Calculated properties

At the DFT-HSE06 level, tetragonal Be2 La2 O7 Ti1 (P4̄2₁m, #113) shows a calculated smallest direct band-gap energy Eg,dir of 5.64 eV, a calculated band gap with SOC of 5.61 eV, a D_calc of 5.11 g/cm³ and an energy above the lowest-energy combination of other phases of 25 meV/atom.

At the DFT-r2SCAN level, cubic Ba2 Hf1 O6 Sc1 (Fm3̄m, #225) shows an E_form of -3.35 eV atom⁻¹.

According to r2SCAN+rVV10, orthorhombic Mn2 Pb1 Te8 Y1 (Pmma, #51) has a D_calc of 6.23 g/cm³, an energy above the lowest-energy combination of other phases of 80 meV/atom, an atomisation energy per atom of 3.43 eV atom⁻¹ and a D(EF) of 0.44 per eV per atom.

According to DFT-r2SCAN, orthorhombic Os1 Ru1 W1 (010) (Cmcm, #63) has a surface energy γ of 2.87 J m-2.

At the r2SCAN+D4 level, triclinic F24 Ge4 Hg9 Y2 (P1̄, #2) shows a net magnetization of 0.00 μ_B/atom.

At the r2SCAN+rVV10 level, Ag3Au3Nb2Te8 (R3m) shows a net magnetization of 0.00 μ_B/atom.

According to DFT-HSE06, tetragonal Ge1 Hf2 O6 (P4₂/mnm, #136) has a calculated E_gap of 4.32 eV.

At the DFT-PBEsol level, hexagonal Ba1 Bi1 Sb1 (P6̄m2, #187) shows an E_form of -0.65 eV atom⁻¹.

At the DFT-PBEsol level, delafossite copper aluminum oxide (R3̄m, #166) (temperature: 300, grain: 20) shows a lattice thermal conductivity κl parallel to c at room temperature from Boltzmann transport calculations with the PBEsol functional of 69.85 W/m-K. When it is measured, the thermal conductivity is 3.5 W/(m K) (delafossite, 298 K, bulk material).

According to r2SCAN+U, monoclinic Fe1 K1 Mn2 O6 (001) (C2/m, #12) (remark: may be polar) has a surface energy γ of 0.93 J m-2.

At the Meep, on r2SCAN with the gap of HSE06 level, YSb2O4Cl (P4212) (gap: HSE06, wavelength: 193, period: 100, width: 30, height: 150) shows a wire-grid extinction ratio (ER) at λ = 193 nm of 35.3 dB and a transmission of the wire grid at 193 nm of 23 %.

At the DFT-r2SCAN level, rhombohedral Ga7 N6 (R3m, #160) shows a transparency bandwidth above the lowest plasmon energy of 0.00 eV, a spectral width of the hyperbolic region of 0.85 eV, a chroma of 12, a CIELAB L* of 43, a red–green coordinate a* of -1 and a b* (yellowness/blueness) of -12.

According to r2SCAN+U, Cu2Ta4O11 (R-3c) has a net magnetization of 0.00 μ_B/atom.

According to r2SCAN+rVV10, triclinic As1 Cd1 In3 Se4 (P1, #1) has a D_calc of 5.48 g/cm³, an energy above the lowest-energy combination of other phases of 8 meV/atom and an atomisation energy per atom of 3.20 eV atom⁻¹.

According to linear response in LDA, hexagonal Be1 Sc1 Si1 (P6̄m2, #187) has a largest Stoner product of 0.31.

At the DFT-r2SCAN level, hexagonal germanium dioxide (carriers: electrons, per-atom: 0.05) shows a r2SCAN superconducting transition temperature at a doping of 0.05 electrons per atom of 0.0 K, a superconducting Tc from an anisotropic r2SCAN calculation with 0.05 extra electrons/atom of 0.0 K, an e-ph coupling parameter for 0.05 excess electrons per atom using the r²SCAN functional of 0.26 and a logarithmic average phonon frequency ω_log at a doping of 0.05 electrons per atom in r2SCAN of 36.2 meV.

At the DFT-PBEsol level, orthorhombic C2 Ni1 Yb1 (Amm2, #38) shows a modulus of rigidity of 96 GPa and a modulus of elasticity in tension of 237 GPa.

At the DFT-r2SCAN level, hexagonal N8 O1 V9 (P6̄m2, #187) shows a net magnetization of 0.00 μ_B/atom.

At the strained cells' levels (r2SCAN, without spin-orbit coupling) level, CuAs2 (Pca21) (temperature: 600, bands: hse06, carriers: electrons, doping: 19) shows a deformation potential constant E1 for electrons of 2.0 eV.

According to perturbation theory (r2SCAN), orthorhombic Au1 Sb1 Te1 (P2₁2₁2₁, #19) has an electronic relative permittivity εel provided to AMSET of 23.3.

At the r2SCAN+rVV10 level, MgP2 (P41212) shows an average volume per atom of 22.8 Å^3/atom.

According to r2SCAN+rVV10, rhombohedral Co1 S2 Zn1 (R3m, #160) (temperature: 300) (remark: without scattering by spins) has a largest eigenvalue of κ_lat (r2SCAN, phonon BTE, T = 300 K) of 47.85 W/m-K, an isotopically pure average lattice thermal conductivity at room temperature (r2SCAN, BTE) of 51.16 W/m-K, a lattice thermal conductivity along the a axis at room temperature from the Boltzmann transport equation with r2SCAN of 47.85 W/m-K, a BTE-calculated b-direction phonon thermal conductivity κph at room temperature in r2SCAN of 47.85 W/m-K and a lattice contribution to the c-axis thermal conductivity at room temperature from Boltzmann transport theory at the r2SCAN level of 43.88 W/m-K.

According to DFT-HSE06, BaNiO3 (R-3m) has a calculated E_gap of 1.84 eV.

At the an index that was given by hand level, tetragonal ordered Ga₀.₅Al₀.₅Bi (I4̄2d, #122) (gap: HSE06, wavelength: 365, period: 100, width: 30, height: 150) (remark: a lower bound, with an index that was given by hand) shows a wire-grid extinction ratio (ER) at λ = 365 nm of 67.6 dB.

At the DFT-r2SCAN level, Mg2OS (Pmmn) shows a high-frequency dielectric constant ε∞ (r2SCAN) of 4.14.

According to DFT-HSE06, orthorhombic Ag2 Cl4 Hg1 (Cmmm, #65) has a calculated smallest direct band-gap energy Eg,dir of 2.21 eV.

At the Boltzmann equation in PET-OMat, on a structure that the potential relaxed and DFT didn't level, trigonal Cu1 K1 Mo2 O4 (P3̄m1, #164) (temperature: 300) shows a wave-like tunneling fraction of κL at room temperature from the Boltzmann transport equation with a machine learning potential of 0.97 %, a four-phonon scattering fraction for heat-carrying phonons at room temperature (BTE, MLIP) of 7.5 %, a phonon mean-free-path at a normalised accumulated thermal conductivity of 0.5 at room temperature (Peierls–Boltzmann equation, ML interatomic potential) of 35.5 nm, a MLIP lattice thermal conductivity in the a direction at room temperature from the phonon BTE of 20.78 W/m-K, a MLIP-based phonon thermal conductivity in the b direction at room temperature from Boltzmann transport theory of 20.78 W/m-K and a MLIP-based BTE lattice thermal conductivity along c at room temperature of 7.26 W/m-K.

According to strained cells' levels (r2SCAN, without spin-orbit coupling), rhombohedral Bi3 S6 Sc1 (R3̄, #148) has a DP constant for holes of 1.0 eV.

According to r2SCAN+rVV10, cubic Be7 Mg1 Te8 (P2₁3, #198) has a net magnetization of 0.00 μ_B/atom.

According to DFT-PBEsol, rhombohedral C2 Mg5 N10 Sn3 (R3̄m, #166) has a D_calc of 4.86 g/cm³ and an energy above the lowest-energy combination of other phases of 28 meV/atom.

According to r2SCAN+rVV10, the (010) surface of Mn2TeS (Pmn21) has a surface energy γ of 0.69 J m-2.

According to Boltzmann equation in PET-OMat, on a structure that the potential relaxed and DFT didn't, hexagonal Ir2 O8 Sr3 (P6̄2c, #190) (temperature: 300) has a MLIP-BTE average phonon linewidth normalized by frequency at room temperature of 1.48 %, a wave-like tunneling fraction of κL at room temperature from the Boltzmann transport equation with a machine learning potential of 13.03 %, a four-phonon scattering fraction for heat-carrying phonons at room temperature (BTE, MLIP) of 6.0 % and a phonon mean-free-path at a normalised accumulated thermal conductivity of 0.5 at room temperature (Peierls–Boltzmann equation, ML interatomic potential) of 58.5 nm.